DFT results

Crystal; Symmetry; Case; Functional; Remark; Result
Ti2MoAl3; Cmmm; (100) surface, 8.1 Å film; HSE12; doubtful: it includes the strain energy of another functional's geometry; surface energy σ 1.8 J m⁻²
TeAsCl; -; As(Te)^{×} in a sheet, 36 atoms per supercell; DFT-HSE06; -; "calculated width of the largest electronic gap close to E_F 2.143 eV; calculated HOMO-LUMO gap 0.000 eV"
Cs3Rb3Bi2; P3m1; (11-20) surface, 12.9 Å film; DFT-r2SCAN; -; EA 2.0 eV
Ba4Sr2Ca3; C2/m; (001) surface, 9.9 Å film; DFT-r2SCAN; -; surface energy σ 0.4 J m⁻²
NaAuPbTe2; P-1; -; DFT-HSE06; -; "calculated width of the largest electronic gap close to E_F 1.526 eV; calculated HOMO-LUMO gap 1.526 eV"
Hf3Zn3N; Fd-3m; La(Hf), 1 out of 12; PET-OMat-S (machine-learned potential); -; ΔE_sub 1.6 eV
YSc2GaN4; R3m; Y(Ga)^{×} (site 2 of 2), 48-atom simulation cell, with respect to the elemental phases; vdW-DF; doubtful: it includes the strain energy of another functional's geometry; formation energy E_f -2.7 eV
Cu3Au2Sn; C2; -; DFT-r2SCAN; -; "ρ 12.67 g cm⁻³; average nearest-neighbor distance ⟨d_NN⟩ 2.645 Å; unit-cell parameter b 4.649 Å; unit cell dimension c 5.310 Å; conventional unit-cell parameter β 123.2 deg; average distance from Au to its 12 nearest neighbors 2.821 Å"